First-principles data

* Al2Te5 (space group Cmc21): DFT-LDA (remark: doubtful: it includes the strain energy of another functional's geometry) enthalpy of formation -0.28 eV per atom
* Ni<sub>2</sub>P<sub>3</sub>V (space group Pmc2<sub>1</sub>), (010) face, slab thickness = 8.6 Å: DFT (PBEsol) DOS near E<sub>F</sub> (about ±0.2 eV) 0.689 states/eV per atom, degree of spin polarisation around E<sub>F</sub> -12.46 %, maximum atom-resolved spin moment 0.733 μ_B
* IrPt<sub>2</sub>Zr (space group P4/mmm), Zr-site Nb (Nb<sub>Zr</sub>), 1 out of 8: DFT (PBEsol) DOS near E<sub>F</sub> (about ±0.4 eV) 0.499 states/eV per atom
* ordered Hf<sub>0.25</sub>Ti<sub>0.75</sub>O<sub>2</sub> (space group Cm): DFT (r2SCAN) a-axis length 10.54 Å, length of lattice vector b 3.845 Å, c 7.656 Å
* IrMnRhTa (space group I-4m2), neutral Rh on the Ir site (Rh<sub>Ir</sub>), supercell size: 32 atoms: DFT (r2SCAN) (remark: doubtful: it relaxed to a cell whose proportions differ from the given one's by over 8%) DOS near E<sub>F</sub> (about ±0.4 eV) 0.481 states/eV per atom, M<sub>tot</sub> per cell 0.000 μ_B, maximum atom-resolved spin moment 4.052 μ_B
* Cd<sub>6</sub>LaY (space group P4/mmm): hybrid DFT (HSE06) enthalpy of formation -0.34 eV per atom
* Y2Au2Bi (space group P4/mbm), (100) surface, 3.9 Å film: HSE12 (remark: doubtful: it includes the strain energy of another functional's geometry) γ<sub>surf</sub> 0.87 J m⁻²
* Pd<sub>2</sub>PtSe<sub>3</sub>Te<sub>3</sub> (space group R3), freestanding sheet, 2L: r2SCAN+D3(BJ) average nearest-neighbor distance 2.588 Å, distance between the outermost atomic planes 7.828 Å, average interlayer distance d 5.113 Å